## ZnSnN2 [P-4m2]
DFT-HSE06 results
calculated band gap: 1.10 eV

## CsLaTh2O6 [P-3m1]
DFT-HSE06 results
calculated band gap: 4.12 eV

## Sr3(BO3)2 [R-3c]
r2SCAN+rVV10 results
calculated band gap: 5.20 eV

## TlCu12Al11Te12S12 [P1]
B3LYP results
calculated band gap: 1.93 eV

## AgZnGaTe3 [Cm]
HSE06 with spin-orbit coupling results
calculated band gap: 0.83 eV

## AgPb3F8 [P4/mbm]
HSE06+D3 results
calculated band gap: 2.66 eV

## AlGeO2(AsO4) [P1]
DFT-r2SCAN results
calculated band gap: 4.12 eV

## MgCdTe2 [R-3m]
DFT-HSE06 results
calculated band gap: 0.11 eV

## Mg11Hg4GeTe16 [C222]
HSEsol results
calculated band gap: 0.68 eV

## La3CdAlS7 [P63]
DFT-HSE06 results
calculated band gap: 3.28 eV

## Li2CaZrF8 [P-1]
DFT-HSE06 results
calculated band gap: 7.54 eV

## RbAgCuTaS4 [Ama2]
DFT-HSE06 results
calculated band gap: 3.02 eV

## SiTe2 [I-4]
DFT-HSE06 results
calculated band gap: 2.09 eV

## Na4Si3B3O12I [P-43n]
DFT-HSE06 results
calculated band gap: 6.34 eV

## Mg2Be6Te3Se5 [Pm], start: r²SCAN
GW (G0W0@r2SCAN) results
calculated band gap: 4.20 eV

## Na15Al17Se32 [P1]
DFT-HSE06 results
calculated band gap: 2.29 eV